We ran r²SCAN+rVV10 on Nb4WSe10 in R3m and found that its volume is 22 Å³ per atom.

When CsBiCr2O8 in P-3 is calculated with r2SCAN meta-GGA, the volume is 19 Å³ per atom.

When KSbIF3 in P-1 is calculated with r2SCAN meta-GGA, the volume is 23 Å³ per atom.

We ran r²SCAN+rVV10 on EuBi2 in I4_1/amd and found that its volume is 31 Å³ per atom.

We ran r²SCAN+rVV10 on Ba5Sb2AsO in Cmc21 and found that its volume is 35 Å³ per atom.

When RaU2O7 in I4_1/amd is calculated with r2SCAN meta-GGA, the volume is 16 Å³ per atom.

We ran r2SCAN meta-GGA on LaPdIn4 in Cmcm and found that its volume is 24 Å³ per atom.

We ran r2SCAN meta-GGA on La3Cu2In7 in R-3m and found that its volume is 24 Å³ per atom.

We ran r2SCAN meta-GGA on KNpTaO6 in Imma and found that its volume is 17 Å³ per atom.

We ran r2SCAN meta-GGA on Ti2PtGa in P4/mmm and found that its volume is 16 Å³ per atom.

We ran r²SCAN+rVV10 on La6Bi3SbSe2 in C2/m and found that its volume is 33 Å³ per atom.

We ran r2SCAN meta-GGA on Y3Ru2Ir in P4/mmm and found that its volume is 20 Å³ per atom.